Calculated properties

compound	system	functional	remark	result
gas-phase reaction AlH2(acac) → AlH2 + acac	acac: acetylacetonate	ωB97M(2)//PBE0-D3(BJ)	not checked against measurements	ΔHr(T = 298 K) 574.8 kJ/mol
the reaction Al(CH3CH(CH2)CH3)3Cl* → Al(CH3CH(CH2)CH3)2Cl* + CH3CH(CH2)CH3* on Al/Ni-terminated NiAl(110)	-	r2SCAN+rVV10//rev-vdW-DF2	this method puts whole depositions too far uphill	ΔE_rxn (species adsorbed separately) -0.67 eV
the gas-phase ion-pair formation e⁻ + Sn(NEtMe)2 → Sn(NEtMe)⁻ + NEtMe⁺ (rearranged) + e⁻	-	PBE0-D3(BJ)//ωB97X-D3(BJ)	not checked against measurements	thermochemical reaction threshold ΔE(0 K) 6.97 eV
gaseous triethoxyphosphine (P(OEt)3)	O atom (bonded to C and P; one of 3 alike), molecule in vacuo	r2SCAN+rVV10	-	O–C bond length 1.44 angstrom; O–P bond length 1.65 angstrom